First-principles data

amorphous InGaZnO4 quenched at 3 K/ps, In atom (bonded to 4 O at 2.03 to 2.18 Å), defect-free, quenched sample 5 by r2SCAN (remark: such values missed their lab check, which had only other elements; a learned potential made the glass) → ¹¹⁵In NMR quadrupolar coupling parameter C_Q -273 MHz, asymmetry ηQ of the quadrupole coupling tensor 0.70